Simulation summary

Within DFT-PBEsol, RbKSnCl6 (space group #82) is found to have a heat of formation of -1.55 eV/atom.
Within HSE06+D3(BJ), W3TaS2Se4Te2 (space group #156) (P3m1-ordered, unlike-pair fraction 4%) (remark: doubtful: it includes the strain energy of another functional's geometry) is found to have a heat of formation of -0.61 eV/atom.
AlBiO3 (space group #12) was studied in DFT-PBEsol, where its heat of formation equals -2.16 eV/atom.
CaNiF6 (space group R-3) was studied in DFT-PBEsol, where its heat of formation equals -2.39 eV/atom.